Simulation summary

[PBE] NiPdCo in P3m1, Mn atom occupying a Ni lattice site, dopant: Mn, 25%: density of states N(E) averaged over approximately EF ± 0.4 eV = 1.119 states/eV per atom, spin polarization around the Fermi energy = -49.89 %, total spin magnetic moment of the cell = 13.4 Bohr magnetons, maximum atom-resolved spin moment = 3.212 Bohr magnetons
[PBE] orthorhombic CoTe2, Ni atom occupying a Co lattice site, dopant: Ni, 25% (remark: doubtful): density of states N(E) averaged over approximately EF ± 0.4 eV = 0.730 states/eV per atom, total spin magnetic moment of the cell = 0.000 Bohr magnetons, maximum atom-resolved spin moment = 0.000 Bohr magnetons
[PBE] Ta6ZrC7 in C2/m, P atom occupying a C lattice site (site 4 of 4), substituted fraction x = 1/21: density of states N(E) averaged over approximately EF ± 0.4 eV = 0.311 states/eV per atom
[r2SCAN] NbWS2Se2 in P-6m2, neutral W vacancy, 24-atom cell: density of states N(E) averaged over approximately EF ± 0.4 eV = 0.681 states/eV per atom
[PBEsol] MoNbB4 in Pmmm, neutral Nb antisite on the Mo site, 24-atom supercell: density of states N(E) averaged over approximately EF ± 0.4 eV = 0.390 states/eV per atom
[SCAN] Nb2CN in P4/mmm: density of states N(E) averaged over approximately EF ± 0.4 eV = 0.431 states/eV per atom
[LDA] rock salt AlAs in Fm-3m, neutral As-site vacancy, 54-atom supercell (remark: doubtful): density of states N(E) averaged over approximately EF ± 0.4 eV = 0.316 states/eV per atom
[PBEsol] IrTi3Si4 in Pm (remark: doubtful: the average over energy may be far from the value at the Fermi level itself, and can even change the other way): density of states N(E) averaged over approximately EF ± 0.4 eV = 0.564 states/eV per atom